DFT results

DFT-PBEsol predicts that Zr2CrTi2Mn (space group Cmcm) has a bulk modulus K of 145 GPa.
rVV10 predicts that Cl1 Co1 Se1 (space group C2/m, No. 12) (remark: doubtful: it relaxed to a cell whose proportions differ from the given one's by over 8%) has a bulk modulus K of 42 GPa.
DFT-PBEsol predicts that Ca1 Pb2 Te3 (space group Immm, No. 71) has a bulk modulus K of 43 GPa.
DFT-PBEsol predicts that Ti2Cr2AlC3 (space group P63/mmc) has a bulk modulus K of 178 GPa.
DFT-HSE06 gives La2 Ni2 O5 (space group P4₂/m, No. 84) a bulk modulus K of 145 GPa.
DFT-HSE06 gives Cd2 Hg1 S3 (space group Cmc2₁, No. 36) a bulk modulus K of 59 GPa.
DFT-r2SCAN predicts that Ge1 Ni1 Rh1 (space group F-43m, No. 216) has a bulk modulus K of 184 GPa.
DFT-r2SCAN predicts that Ag1 Cl6 Fr2 Sc1 (space group Fm-3m, No. 225) has a bulk modulus K of 30 GPa.
When LiNbO3 (R3c) is measured, the bulk modulus is 112 GPa. vdW-DF-cx gives ferroelectric lithium niobate (space group R3c, No. 161) a bulk modulus K of 116 GPa.
vdW-DF3-opt2 gives AuCuIn2Te4 (space group I-4) a bulk modulus K of 47 GPa.
MACE-MPA-0 (machine-learned potential) predicts that Cu2 Ni1 Pd3 Sn2 (space group Pmmm, No. 47) has a bulk modulus K of 128 GPa.
DFT-PBEsol predicts that Ba1 Bi2 Li4 (space group R-3m, No. 166) has a bulk modulus K of 28 GPa.